Task: estimate the HSE06 result for orthorhombic WO3 (Pbcn) (+3.6% [001] uniaxial strain, lateral dimensions fixed).
Answer: theoretical smallest direct gap 2.849 eV and hole mass (harmonic mean over directions) 1.648 m_e
As measured, unstrained WO3 (P21/c) has a smallest direct gap of 3.5 eV (direct optical gap, photoelectrochemical).

Q: What does r2SCAN give for GaCo2Ge (Fm-3m)?
A: The formation energy is -0.10 eV/atom.